Simulation summary

The (110) surface of Y5Ru4Ni (P4/mmm) (7.1 Å film) was studied in HSE (remark: doubtful: it includes the strain energy of another functional's geometry), where its γ_surf equals 1.75 J/m².
Within optPBE-vdW, Ta_Sc in cubic ScCu5 (No. 216) (1 of 4 replaced) is found to have an energy of substitution of 1.75 eV.
Neutral Ti_i in orthorhombic CaPbTi2O6 (No. 38) (supercell of 40 atoms) was studied in GGA-PBEsol (remark: doubtful), where its net magnetic moment of the simulation cell (spin only) equals 0.370 Bohr magnetons and its largest on-site spin moment equals 0.316 Bohr magnetons.
Neutral V_Cl in rhombohedral K3ScCl6 (No. 148) (supercell of 30 atoms) was studied in GGA-PBEsol, where its maximum host-atom displacement Δr_max equals 2.337 Å.
Within HSE, Nb_In in hexagonal Ni3In (No. 194) (1 of 6 replaced) (remark: doubtful) is found to have a net magnetic moment of the simulation cell (spin only) of 8.81 Bohr magnetons.
Within HSE, neutral V_Mg (site 1 of 2) in trigonal MgCd2Te3 (No. 156) (36-atom cell, chemical potentials of the pure elements) (remark: doubtful: it includes the strain energy of another functional's geometry) is found to have a formation energy E_f of 4.75 eV.
Al_V in palmierite-type strontium orthovanadate (Al doping level: 12.5%) was studied in HSE, where its net magnetic moment of the simulation cell (spin only) equals 2 Bohr magnetons.
tetragonal Sc3Ir2Cu (No. 123) was studied in GGA-PBEsol, where its calculated VBM–CBM gap equals 0.00 eV.
Within WC, the (100) facet of tetragonal RhCu3 (No. 139) (7.3 Å thick film) is found to have a D(E) averaged from about 0.2 eV below to about 0.2 eV above EF of 0.861 states/eV per atom.
Within DFT-LDA, Pt_Y in AlB2-type yttrium diboride (No. 191) (1 of 18 replaced) (remark: doubtful: it includes the strain energy of another functional's geometry) is found to have an energy of substitution of 1.80 eV.
Within HISS, the (10-10) facet of rhombohedral CaAg2Ga (No. 166) (7.8 Å thick film) is found to have a D(E) averaged from about 0.2 eV below to about 0.2 eV above EF of 0.445 states/eV per atom.
The (010) surface of Ba2RuO2Se2 (C2/m) (6.0 Å film) was studied in GGA-PBEsol, where its γ_surf equals 0.65 J/m².
Ba5Ta4O15 (P-3m1) was studied in GLLB-SC, where its calculated largest energy gap near the Fermi level equals 5.364 eV and its calculated E_gap (HOMO-LUMO) equals 5.364 eV. In the lab, it shows an optical gap of 3.97 eV (hexagonal layered perovskite, powder, 298 K, UV-vis diffuse reflectance).
hexagonal Ca9Te2SeC9 (No. 189) was studied in rSCAN, where its lowest photon energy hν with α ≥ 10 μm⁻¹ equals 2.238 eV, its R at 589 nm equals 27.36 %, its real part of the complex refractive index at 589 nm equals 3.190, its extinction coefficient k at 589 nm equals 0.103, its real part of the complex refractive index at 193 nm equals 1.943 and its extinction coefficient k at 193 nm equals 1.762.
Rh_Co in cubic Ir7Co (No. 225) (1 of 4 replaced) was studied in DFT-LDA (remark: doubtful), where its net magnetic moment of the simulation cell (spin only) equals 2.347 Bohr magnetons.
Within GGA-PBEsol, a freestanding sheet of monoclinic HfNbS2Te2 (No. 10) (2 layers thick) is found to have a vacuum work function of 4.80 eV.
Within PBEsol+DMFT, Ga_Al (site 2 of 2) in tetragonal TaCo4Al3 (No. 139) (1 of 12 replaced) is found to have a max. long-lived d moment (PM state) of 0.346 Bohr magnetons and a max. instantaneous d moment of 1.396 Bohr magnetons.
Within r²SCAN, Zn substituting for Al in CuAlBr4 (P-42c) (1 in 4) is found to have a unit-cell edge length a of 5.878 Å, a c-axis length of 10.24 Å, an average nearest-neighbor distance at the 4-coordinate dopant site of 2.415 Å and a relative change in volume per atom of 0.869 %.
Within vdW-DF2, neutral V_Al (next to 6 Al and 6 Nb) in trigonal Nb2MoAlC2 (No. 156) (supercell of 48 atoms) is found to have a D(E) averaged from about 0.4 eV below to about 0.4 eV above EF of 0.468 states/eV per atom.
Within r²SCAN, neutral H_i in rhombohedral Pd3CuO6 (No. 146) (supercell of 40 atoms) is found to have a maximum host-atom displacement Δr_max of 0.449 Å.
Within HSE03, the (010) facet of monoclinic BaCoTaO5 (No. 15) (9.5 Å thick film) is found to have an IP of 6.11 eV.
The (100) facet of orthorhombic ZrTi2SiO8 (No. 65) (9.5 Å thick film) was studied in GGA-PBEsol, where its E_vac − E_CBM equals 5.39 eV.
A film with its surfaces parallel to the (100) planes of ScNiC2 (≈8 Å thick, Ni → Cu substitution at the outermost Ni sites) was studied in r²SCAN (remark: doubtful), where its vacuum work function equals 4.06 eV.
Within GGA-PBEsol, the (101) surface of Co5GaAl4 (P4/mmm) (11.1 Å film) is found to have a vacuum work function of 4.11 eV.
Within r²SCAN, tetragonal Ta4Pt5 (No. 139) is found to have a volume of 16.3 Å³/atom.
Within HSE, YScCuS2Te2O14 (P1) (remark: doubtful: it includes the strain energy of another functional's geometry) is found to have an enthalpy of mixing ΔH_mix from the P-1 end members Y2CuS2Te2O14 and Sc2CuS2Te2O14 of 25.87 meV per atom.
Neutral Ag_Cu (14-fold site) in orthorhombic Ag2Cu3Al8 (No. 65) (26-atom cell, chemical potentials of the pure elements) was studied in DFT-LDA (remark: doubtful: it includes the strain energy of another functional's geometry), where its formation energy E_f equals 0.50 eV.
rhombohedral CaPS3 (No. 148) was studied in r²SCAN+D4, where its conduction-band effective mass equals 0.91 m_0.
Hg_Ag (site 2 of 3) in hexagonal Ni2AgIn (No. 187) (1 of 9 replaced) was studied in r²SCAN, where its energy of substitution equals -0.47 eV.
Within GGA-PBEsol, the (110) surface of MgZrAg (P4/nmm) (11.6 Å film) is found to have a vacuum work function of 4.00 eV.
Within HSE, the (110) facet of tetragonal Pd4Au4Bi (No. 139) (12.3 Å thick film) is found to have a calculated VBM–CBM gap of 0.00 eV.
Within r²SCAN, Fe_Si in tetragonal silicon disulfide (No. 122) (Fe doping level: 25%) is found to have a net magnetic moment of the simulation cell (spin only) of 4 Bohr magnetons and a largest on-site spin moment of 3.193 Bohr magnetons.